Computed values

compound & symmetry & system & functional & remark & result \\
\hline
TiMo2Al & F-43m & - & vdW-DF-cx & - & near-Fermi-level density of states (DOS, window half-width ≈ 0.2 eV) 1.080 states/eV per atom; mean carrier speed at the Fermi energy 2.445 10⁵ m/s \\
InSc$_2$S & R$\bar{3}$m & - & HSE & - & near-Fermi-level density of states (DOS, window half-width ≈ 0.2 eV) 0.398 states/eV per atom; mean carrier speed at the Fermi energy 4.564 10⁵ m/s \\
Ge$_8$SiC & Imm2 & under biaxial strain of -3.6% in the (001) plane, other dimensions fixed & GGA-PBEsol & - & near-Fermi-level density of states (DOS, window half-width ≈ 0.2 eV) 0.110 states/eV per atom; strain energy E$_s$ 33.75 meV/atom; average in-plane stress (tensile positive) -8.111 GPa \\
KNiF2Cl2 & P4/mmm & - & r2SCAN+SOC & - & near-Fermi-level density of states (DOS, window half-width ≈ 0.2 eV) 0.211 states/eV per atom \\
RhMnTe & F$\bar{4}$3m & - & r²SCAN & - & near-Fermi-level density of states (DOS, window half-width ≈ 0.2 eV) 0.434 states/eV per atom; mean carrier speed at the Fermi energy 5.586 10⁵ m/s; spin polarization near the Fermi level 64.57 %; Voigt–Reuss–Hill shear modulus 29.12 GPa; polycrystalline Young's modulus (Hill) 80.51 GPa; C$_{11}$ 144.8 GPa \\
CuZn2Al & Pmm2 & - & r²SCAN & - & near-Fermi-level density of states (DOS, window half-width ≈ 0.2 eV) 0.217 states/eV per atom; mean carrier speed at the Fermi energy 8.814 10⁵ m/s; Drude plasma energy ħω_p averaged over directions 6.617 eV; bulk resistivity × MFP, directional mean 12.80 10⁻¹⁶ Ω m² \\
Sr2Zn2In2Al3Ga & C2 & on the lattice of Sr2Zn2In2Cd3Ga & HSE & - & near-Fermi-level density of states (DOS, window half-width ≈ 0.2 eV) 0.283 states/eV per atom \\
In$_2$CuCa & Cmcm & - & HISS & - & near-Fermi-level density of states (DOS, window half-width ≈ 0.2 eV) 0.247 states/eV per atom \\
PdCa$_2$ & I4/mmm & - & HISS & doubtful & near-Fermi-level density of states (DOS, window half-width ≈ 0.2 eV) 0.428 states/eV per atom \\
AlZr$_2$ & I4/mcm & +1.5% strain applied along the [100] axis & GGA-PBEsol & - & near-Fermi-level density of states (DOS, window half-width ≈ 0.2 eV) 1.109 states/eV per atom; strain energy E$_s$ 1.068 meV/atom; applied uniaxial stress (σ > 0 for tension) 1.192 GPa \\
Cu$_2$IrMn & I4/mmm & - & HSE & - & near-Fermi-level density of states (DOS, window half-width ≈ 0.2 eV) 0.421 states/eV per atom; spin polarization near the Fermi level 2.81 %; max. atomic spin moment m$_s$ 4.284 μ_B \\
ReAlPb & P4/nmm & - & GGA-PBEsol & - & near-Fermi-level density of states (DOS, window half-width ≈ 0.2 eV) 0.635 states/eV per atom; C$_{11}$ 122.7 GPa; C$_{12}$ 134.2 GPa; C$_{13}$ 45.23 GPa; C$_{33}$ 88.52 GPa; C$_{44}$ 19.17 GPa \\
SnRh$_2$Y & I4/mmm & - & LDA & - & near-Fermi-level density of states (DOS, window half-width ≈ 0.2 eV) 0.434 states/eV per atom; mean carrier speed at the Fermi energy 5.005 10⁵ m/s \\
Al$_5$TiRh$_4$ & P4/mmm & - & r²SCAN & - & near-Fermi-level density of states (DOS, window half-width ≈ 0.2 eV) 0.323 states/eV per atom \\
Ga$_2$In$_2$NSb$_3$ & P3m1 & strained +1.2% in shear between [11$\bar{2}$0] and [0001] & r²SCAN & - & near-Fermi-level density of states (DOS, window half-width ≈ 0.2 eV) 0.143 states/eV per atom; strain energy E$_s$ 0.279 meV/atom; shear stress 0.281 GPa \\
V2TaIr & P42/mmc & - & r2SCAN+rVV10+SOC & - & near-Fermi-level density of states (DOS, window half-width ≈ 0.2 eV) 0.618 states/eV per atom \\